HSE06 run on LaYCu2O6 (R32) finished: maximum phonon frequency at Γ (simulation cell) = 599.8 cm^-1
HSE06 run on Mg2Zn2SnPbO8 (C2/m), on the lattice of Mg2Zn2SnGeO8 finished: computed lowest direct band-gap energy E_dir = 3.296 eV
PBEsol run on BeCdSSe (R3m) (remark: doubtful: two programs disagree under PBEsol) finished: c-axis κ_lat at 300 K = 5.769 W m⁻¹ K⁻¹
LDA run on HfNbAg (P4/nmm) (remark: doubtful: it includes the strain energy of another functional's geometry) finished: E_f = -0.10 eV/atom
SevenNet-l3i5 (machine-learned potential) run on In2Ga2PSb3 (Cm) finished: arithmetic mean of the Voigt and Reuss shear moduli = 19.44 GPa, E_Hill = 50.08 GPa, VRH Poisson's ratio = 0.288, empirically predicted hardness HV = 2.935 GPa, polycrystalline P-wave velocity = 3.537 km/s, polycrystalline shear wave velocity = 1.930 km/s
RS-DDH run on Ba2CuO2F (R-3m), +1% biaxial strain in the (0001) plane finished: computed lowest direct band-gap energy E_dir = 4.803 eV
HSE06+BSE run on AlBN2 (Pmn21), at 8 GPa finished: BSE refractive index at 589 nm = 2.211
WC run on HfAg2In (F-43m) finished: density of states N(E) averaged over approximately EF ± 0.2 eV = 0.503 states/eV per atom, average electron speed at the Fermi level = 4.894 10⁵ m/s